Compound, Space group, System, Theory, Remark, Classical capture barrier from the configuration-coordinate curves (hole capture at charge +1) [eV], Marcus capture barrier (hole capture at charge +1) [eV]
monoclinic hafnium dioxide, P2₁/c, "interstitial C (Cᵢ), net magnetization 0 μB (q = +2), 1 μB (q = +1)", HSE06, "the host also self-traps holes; such barriers missed their lab check, and real ones can be far lower", 0.56, 0.69